Calculated properties

When Au<sub>Ti</sub> in Cr3Si-type Ti<sub>3</sub>Pt (1 of 24 replaced) is calculated with r2SCAN, the DOS within ~0.4 eV of E<sub>F</sub> is 1.030 states/eV per atom.
We ran PET-MAD-S 1.6 (machine-learned potential) on the (11-20) surface of CsRbCd2P2 (P-3m1) (8.8 Å film) and found that its γ<sub>surf</sub> is 0.45 J/m^2.
We ran r2SCAN+rVV10 on GaAl3P2As2 (P3m1) and found that its formation energy from the elements is -0.61 eV atom⁻¹.
When MoCo<sub>8</sub> (I4/mmm) is calculated with HISS, the magnetic moment is 1.59 μB per atom.
When MgAgInSe<sub>3</sub>(010) (Cm) (d<sub>slab</sub> = 6.4 Å) is calculated with HSE12s, the calculated E<sub>g</sub>^dir is 2.313 eV.
When 2H-CuAlO<sub>2</sub> is calculated with HSE06, the calculated widest gap in the density of states around E<sub>F</sub> is 3.499 eV and the calculated highest occupied to lowest unoccupied eigenvalue gap is 3.499 eV.
When Ca<sub>3</sub>SnGe<sub>5</sub>P<sub>6</sub> (Cm) is calculated with rev-vdW-DF2, the formation energy from the elements is -0.50 eV atom⁻¹.
When Cr substituting for Fe (site 2 of 4) in Fe13Ge3 (Pm-3m) (1 in 26) is calculated with r2SCAN+rVV10 (remark: doubtful), the substitutional energy is 0.91 eV.
When Ag4CuS2 (R-3m) is calculated with PET-OMat-S (machine-learned potential), the volume is 18.7 Å^3/atom.
When S<sub>Se</sub> (next to 4 In) in CaMnIn<sub>4</sub>Se<sub>8</sub> (R3m) (1 of 16 replaced) is calculated with HSE06, the DOS within ~0.4 eV of E<sub>F</sub> is 0.096 states/eV per atom, the degree of spin polarisation around E<sub>F</sub> is 94.09 %, the total spin magnetic moment of the cell is 9.973 Bohr magnetons and the largest on-site spin moment is 4.574 Bohr magnetons.
When ordered Cd<sub>0.75</sub>Zn<sub>0.25</sub>S<sub>0.75</sub>Te<sub>0.25</sub>(11-20) (P3m1) (d<sub>slab</sub> = 4.1 Å) is calculated with r2SCAN, the calculated E<sub>g</sub>^dir is 2.888 eV.
When Hf2Nb2VC5 (R-3m) is calculated with r2SCAN+D3(BJ), the DOS within ~0.4 eV of E<sub>F</sub> is 0.303 states/eV per atom.
We ran HSE06 on SrLaCuSe<sub>3</sub>(010) (P2<sub>1</sub>/m) (d<sub>slab</sub> = 4.1 Å) and found that its γ<sub>surf</sub> is 0.50 J/m^2.
We ran TASK on S<sub>Se</sub> (site 2 of 5) in a sheet of ordered W<sub>0.4</sub>Mo<sub>0.6</sub>Se<sub>2</sub> (1 of 20 replaced) (remark: doubtful) and found that its ionization potential is 5.36 eV.
We ran r2SCAN on the (110) surface of SrAgBi (F-43m) (7.5 Å film) and found that its electron affinity is 3.30 eV.
We ran HSEsol on In<sub>4</sub>Sn<sub>5</sub> (C2/m) and found that its DOS within ~0.2 eV of E<sub>F</sub> is 0.415 states/eV per atom.
When Li<sub>2</sub>CaHfF<sub>8</sub> (I-4) is calculated with r2SCAN, the calculated widest gap in the density of states around E<sub>F</sub> is 7.815 eV and the calculated highest occupied to lowest unoccupied eigenvalue gap is 7.815 eV.
We ran rVV10 on Se<sub>Te</sub> (3-fold site) in AgTe<sub>3</sub>I (Pmna) (1 of 24 replaced) (remark: doubtful: it includes the strain energy of another functional's geometry) and found that its substitutional energy is -0.02 eV.
We ran WC on Ca<sub>3</sub>ZnAl<sub>3</sub>Ge<sub>2</sub> (P-62m) and found that its DOS within ~0.4 eV of E<sub>F</sub> is 0.319 states/eV per atom.
We ran HSE06 on ZrTiSn (I4/mmm) and found that its DOS within ~0.2 eV of E<sub>F</sub> is 0.410 states/eV per atom and its degree of spin polarisation around E<sub>F</sub> is -16.01 %.
We ran PBEsol on Sc3As2S (C2/m) and found that its bulk modulus B is 97 GPa.
We ran LDA on AmP(001) (Fm-3m) (d<sub>slab</sub> = 8.4 Å) and found that its work function Φ is 3.85 eV.
We ran HSE06 on CoAl(11-20) (P3m1) (d<sub>slab</sub> = 5.3 Å) and found that its work function Φ is 4.15 eV.
We ran MACE-MPA-0 (machine-learned potential) on ordered Zn<sub>0.5</sub>Hg<sub>0.5</sub>S (Pmc2<sub>1</sub>) and found that its volume is 23.3 Å^3/atom.